Calculated properties

I4 Mn1 Rb2 (I4/mmm), (001) in-plane biaxial strain of -1.5% by HSE06 -> atomic volume 43.4 Å³/atom